DFT results

We ran PBEsol on LiTiRhPb (F-43m) (+1% uniaxial strain along [001]) and found that its volume per atom is 16 A^3/atom.